First-principles data

Crystal	System	Theory	Remark	Result
amorphous Si₃N₄ with 4.3 × 10¹⁴ F/cm² and 4.3 × 10¹⁴ NH/cm²	reaction N-H* + Mo(PhEt)2 → N-Mo(PhEt)(PhEt·H)* (Mo(PhEt)2 = bis(ethylbenzene)molybdenum), 1.16 nm² cell	rev-vdW-DF2//r2SCAN+rVV10	r2SCAN+rVV10 missed its lab check on barriers; a lower path may exist; crowded by its periodic images; its edge-sharing tetrahedra may be unusually reactive; one patch of a glass that a learned potential made; the slab has a lower form	Ea from the adsorbed state 2.00 eV
a-HfO₂ (6.7 OH/nm²)	reaction O-H* + Hf(NEtMe)4 → O-Hf(NEtMe)3* + HNEtMe (Hf(NEtMe)4 = tetrakis(ethylmethylamido)hafnium) at a full inhibitor layer of ethanol (bound by EtOH + OH* → C2H5O* + H2O; 5.9 per nm²), 1.19 nm² cell	ωB97M-V//r2SCAN+rVV10	not checked against measurements; a lower path may exist; from a constrained structure, not a true saddle; one patch of a glass that a learned potential made	saddle-point energy relative to the isolated reactants 3.98 eV; change in transition-state energy due to the inhibitor (inhibited − uninhibited, most favorable site on each) 6.23 eV
bare copper(111)	reaction MoCl5 → MoCl4* + Cl* at a full inhibitor layer of acetic acid (bound by AcOH → C2H3O2* + ½ H2; 6.7 per nm²), less one molecule per cell,, 1.48 nm² cell, gas at 10 Pa	transition-state theory on rev-vdW-DF2//r2SCAN+rVV10	not checked against measurements; from a constrained structure, not a true saddle; the adsorbed precursor is ionized, so this holds only at about one per cell; the inhibitors move aside, over an unknown barrier; the top may be a constrained point on the way into the layer; with estimated vibrations	Ea(from adsorbed state, 400 °C) in the Arrhenius rate law 0.27 eV
wurtzite-type CoO(0001) surface with a bridging OH coverage of 5.7 nm⁻² (model of the native oxide of Co)	reaction C3H9OSi* + H* → C3H10OSi at a full inhibitor layer of (dimethylamino)trimethylsilane (bound by SiMe3(NMe2) + H* → SiC3H9* + C2H7N; 2.8 per nm²), 1.40 nm² cell	transition-state theory on rev-vdW-DF2//r2SCAN+rVV10	r2SCAN+rVV10 missed its lab check on layers' densities and losses; this method nearly closes the oxide's gap	Arrhenius activation energy for desorption of the gaseous product at 250 °C 0.75 eV; log10 k_des (k_des in s⁻¹) for the gaseous product at 250 °C 10.4
bare ruthenium(0001)	reaction [C2H3O2]* + HfCp2Me2 → Me* + [C2H3O2]Hf(C5H5)2Me* (HfCp2Me2 = bis(cyclopentadienyl)dimethylhafnium) at a full inhibitor layer of acetic acid (bound by AcOH → C2H3O2* + ½ H2; 7.6 per nm²), less one molecule per cell,, 1.57 nm² cell	r2SCAN+rVV10	an unconfirmed saddle	transition-state Bader charge of the reacting Ru atom 0.04 e; transition-state Bader charge of the reacting O atom -1.30 e; transition-state Bader charge of the reacting Hf atom 2.23 e; transition-state Bader charge of the reacting C atom -0.38 e
product state of O-H* + MoO₂(acac)2 → O-MoO₂(acac)* + Hacac on a-Ta₂O₅ at 4.7 OH nm⁻²	reaction MoO2(acac)* + H2 → MoHO2* + Hacac, 1.27 nm² cell, gas at 10 Pa	transition-state theory on rev-vdW-DF2//r2SCAN+rVV10	not checked against measurements; one patch of a glass that a learned potential made; the precursor's own reaction is doubtful; the reference surface relaxed to a lower form; the slab has a lower form	Ea(from adsorbed state, 250 °C) in the Arrhenius rate law 1.32 eV; log10 of the rate constant from the adsorbed state in s⁻¹ at 250 °C -1.5; log10(k_rev/s⁻¹) at 250 °C 4.4; Arrhenius activation energy for desorption of the gaseous product at 250 °C 1.28 eV; log10 k_des (k_des in s⁻¹) for the gaseous product at 250 °C 6.9; log10 of the reactive sticking coefficient at 250 °C -14.7
bare W(110)	reaction SiH2I2 → SiH2I* + I* at a full inhibitor layer of butanethiol (bound by BuSH → C4H9S* + ½ H2; 6.1 per nm²), less one molecule per cell,, 1.48 nm² cell, gas at 10 Pa	transition-state theory on rev-vdW-DF2//r2SCAN+rVV10	not checked against measurements; a product has no bond to the surface, and might desorb; from a constrained structure, not a true saddle; other bonds change too; the inhibitors move aside, over an unknown barrier; the reference layer relaxed to a lower form; the top may be a constrained point on the way into the layer; with estimated vibrations	log10 of the net turnover frequency in s⁻¹ at 250 °C, neglecting competing reactions -1.9; log10 of the net turnover frequency in s⁻¹ at 400 °C, neglecting competing reactions -1.7; log10 of the net turnover frequency in s⁻¹ at 550 °C, neglecting competing reactions -1.5
Si₀.₅Ge₀.₅(100) surface in which each Si–Ge dimer has OH on Si and H on Ge, with the OH alternating between the two sides of the row	reaction Ru(tmm)(CO)3 → Ru(tmm)(CO)2* + CO (Ru(tmm)(CO)3 = tricarbonyl(trimethylenemethane)ruthenium) at a full inhibitor layer of (dimethylamino)trimethylsilane (bound by SiMe3(NMe2) + H* → SiC3H9* + C2H7N; 3.3 per nm²), less one molecule per cell,, 1.22 nm² cell	rev-vdW-DF2//r2SCAN+rVV10	not checked against measurements; one random arrangement of the alloy	overall reaction energy, separated reactants to separated products 1.10 eV
(101) surface of α-cristobalite SiO₂ with 4.9 Si–H bonds per nm²	reaction Mo(CO)6 → Mo(CO)5* + CO, 1.63 nm² cell, gas at 10 Pa	transition-state theory on r2SCAN+rVV10	this method missed its lab check on sticking probabilities; a lower path may exist; the saddle may be that of another motion	Ea(from adsorbed state, 250 °C) in the Arrhenius rate law 1.57 eV; log10 of the first-order pre-exponential factor for reaction of the adsorbed species in s⁻¹ at 250 °C 13.4; log10 of the rate constant from the adsorbed state in s⁻¹ at 250 °C -1.7; log10(k_rev/s⁻¹) at 250 °C 8.6; log10 of the reactive sticking coefficient at 250 °C -15.4
NH₂- and H-passivated Si(100)-(2×1) with one of each on every dimer and the NH₂ groups lined up on a single side of the row	reaction Si-H* + Hf(NEtMe)4 → Si-Hf(NEtMe)3* + HNEtMe (Hf(NEtMe)4 = tetrakis(ethylmethylamido)hafnium), 1.18 nm² cell, gas at 10 Pa	transition-state theory on ωB97M-V//r2SCAN+rVV10	r2SCAN+rVV10 missed its lab check on sticking probabilities; a lower path may exist; crowded by its periodic images; with estimated vibrations	log10 of the rate constant from the adsorbed state in s⁻¹ at 250 °C -0.4
hydroxylated monoclinic ZrO2(-111), with 4.5 bridging OH per nm², carrying the product of O-H* + Mo(NMe2)4 → O-Mo(NMe2)3* + HNMe2	reaction Mo(NMe2)3* + H2 → MoH(NMe2)2* + HNMe2 (with further changes of bonds), 1.33 nm² cell, gas at 10 Pa	transition-state theory on HSE06-D3(BJ)//r2SCAN+rVV10	not checked against measurements; a structure isn't fully relaxed; other bonds change too; the precursor's own reaction is doubtful	Arrhenius activation energy for desorption of the gaseous product at 250 °C 0.71 eV; log10 k_des (k_des in s⁻¹) for the gaseous product at 250 °C 10.7
a-Al₂O₃ (7.2 OH/nm²)	reaction butanal → butanal* (bound by its C and its O, with one of the surface's OH pulled off it and onto the C in the product's settled form), 1.11 nm² cell	HSE06-D3(BJ)//r2SCAN+rVV10	not checked against measurements; one patch of a glass that a learned potential made; the slab has a lower form	energy of the adsorbed products relative to the separated reactants, with surface annealing -1.03 eV
hydroxylated hexagonal La2O3(0001), with 10.0 OH per nm²	reaction O-H* + Ru(tmm)(CO)3 → O-Ru(CO)3(tmm·H)* (Ru(tmm)(CO)3 = tricarbonyl(trimethylenemethane)ruthenium), 1.20 nm² cell, gas at 10 Pa	transition-state theory on rev-vdW-DF2//r2SCAN+rVV10	this method missed its lab check on sticking probabilities; includes a rearrangement of the surface; the product can fall back, so it assumes a further step that takes 1 s; the saddle may be that of another motion; the slab has a lower form; the surface has many forms, and lower ones may exist; with estimated vibrations	log10 of the net turnover frequency in s⁻¹ at 150 °C, neglecting competing reactions -14.1; log10 of the net turnover frequency in s⁻¹ at 250 °C, neglecting competing reactions -14.3; log10 of the net turnover frequency in s⁻¹ at 350 °C, neglecting competing reactions -14.4; log10 of the net turnover frequency in s⁻¹ at 450 °C, neglecting competing reactions -14.5
bare Mo(110)	(tert-butylimido)tris(dimethylamido)tantalum adsorbed on a full inhibitor layer of (dimethylamino)trimethylsilane (bound by SiMe3(NMe2) → SiC5H14N* + ½ H2; 2.0 per nm²), 1.54 nm² cell, gas at 10 Pa	transition-state theory on optB88-vdW//r2SCAN+rVV10	not checked against measurements; with estimated vibrations	log10 of the equilibrium site occupancy (fraction of sites) by the intact molecule at 250 °C, neglecting reactions -7.8
bare cubic TaN(100), distorted	reaction pyridine → C5H4N* + H* (by C-H scission, with the H going to the surface's N), 1.54 nm² cell	r2SCAN+rVV10	not checked against measurements; a structure isn't fully relaxed; the ideal slab's distortion is peculiar to this cell	energy of the adsorbed products relative to the separated reactants, with surface annealing -1.43 eV
bare Co(0001)	reaction Ru(tmm)(CO)3 → Ru(tmm)(CO)2* + CO* (Ru(tmm)(CO)3 = tricarbonyl(trimethylenemethane)ruthenium) at a full inhibitor layer of butylphosphonic acid (bound by BuPO3H2 → PC4H10O3* + ½ H2; 5.4 per nm²), 1.47 nm² cell, gas at 10 Pa	transition-state theory on rev-vdW-DF2//r2SCAN+rVV10	not checked against measurements; a surface atom is drawn up, over an unknown barrier; from a constrained structure, not a true saddle; with estimated vibrations	Ea(from adsorbed state, 250 °C) in the Arrhenius rate law 4.45 eV; log10 of the rate constant from the adsorbed state in s⁻¹ at 250 °C -30.4; log10 of the reactive sticking coefficient at 250 °C -46.3